Computed values

- alpha-quartz SiO2 (P3221), P on O's site, charge 0, spin 1/2, about C1 symmetry, nucleus: O with 2 Si at 1.61 Å, 3.13 Å from the atom with the most spin: r²SCAN on HSE06 geometries electric quadrupole interaction constant eQV_zz/h of O-17 -4.87 MHz, ∫(ρ↑ − ρ↓) dV over the atom's Voronoi cell 0.025 electrons
- monoclinic hafnium oxide (P2_1/c, monoclinic), point defect Ru_i, charge +2, spin 1, about Ci symmetry, nucleus: O with 1 Ru at 2.00 Å and 3 Hf at 2.18 to 2.21 Å, 2.0 Å from the atom with the most spin, mean of 2 alike: r²SCAN on HSE06 geometries (remark: the ground state is unsure) electric quadrupole interaction constant eQV_zz/h of O-17 -3.24 MHz, ∫(ρ↑ − ρ↓) dV over the atom's Voronoi cell 0.065 electrons